An O atom (bonded to 2 In, 1 Ga and 1 Zn at 1.86 to 2.54 Å) in amorphous multicomponent oxide with In, Ga and Zn cations in a mole ratio of 5:1:3 (defect-free, quenched sample 3) was studied in r2SCAN (remark: such values missed their lab check; a learned potential made the glass), where its ¹⁷O NMR quadrupolar coupling parameter C_Q equals 3.12 MHz and its asymmetry η_Q of the quadrupole coupling tensor equals 0.68.

Within HSE06 on r2SCAN geometries, an O atom (bonded to 2 Ga and 1 Zn at 1.84 to 1.97 Å) in amorphous In-Ga-Zn oxide (In:Ga:Zn = 1:3:6) (defect-free, quenched sample 3) (remark: such values missed their lab check; a learned potential made the glass) is found to have a ¹⁷O NMR quadrupolar coupling parameter C_Q of 5.50 MHz.